Calculated properties

HSE06 predicts that a Ga vacancy with 2 added H near the amorphous Al2O3/amorphous InGa3Zn2O8 interface (2.2 Å deep in a-InGa3Zn2O8, measured from interface 1) (remark: one site in one model; not checked against measurements) has an E_B (bound if positive) relative to 2 separate interstitial H atoms at 5.5 Å in a-InGa3Zn2O8, for E_F = E_VBM(a-InGa3Zn2O8) of -0.99 eV.